MgGaSiN3 in #9 ((001) plane strained biaxially by -1%) was studied in r²SCAN, where its atomic volume equals 10.7 Å³/atom.
Within SevenNet-l3i5 (machine-learned potential), ordered W0.5Mo0.5Se1.5Te0.5 in #164 (remark: doubtful: it includes the strain energy of another functional's geometry) is found to have a formation enthalpy of -0.48 eV/atom.